alpha-quartz SiO2, Cu(i)–Zr(Si) pair | HSE | binding energy (positive if they attract) (Fermi level at the valence band's top): 0.47 eV | binding energy (positive if they attract) (Fermi level at mid-gap): 0.37 eV | binding energy (positive if they attract) (between neutral defects): 0.76 eV
monoclinic HfO2, H(i)–Ba(Hf) pair | PBE0 | binding energy (positive if they attract) (Ba_Hf(-2) + H_i(+1) → Ba_Hf–H_i(-1)): 0.82 eV | binding energy (positive if they attract) (Ba_Hf(-2) + H_i(-1) → Ba_Hf–H_i(-3)): 0.24 eV
β-Ga2O3, Zr(Ga)–Sn(Ga) pair | HSE | binding energy (positive if they attract) (Fermi level at the host's own trapped hole's level): -0.41 eV | binding energy (positive if they attract) (Fermi level at mid-gap): -0.41 eV | binding energy (positive if they attract) (Fermi level at the conduction band's bottom): -0.41 eV | binding energy (positive if they attract) (between neutral defects): -0.41 eV
HfZrO4 (hafnium zirconium oxide) (No. 7), V(O)–V(Hf) pair, an ordered alloy | r²SCAN (remark: v_Hf can rearrange into a lower defect) | binding energy (positive if they attract) (v_Hf(-4) + v_O(+2) → v_Hf–v_O(-2)): 2.94 eV | binding energy (positive if they attract) (v_Hf(-4) + v_O(+1) → v_Hf–v_O(-3)): 1.75 eV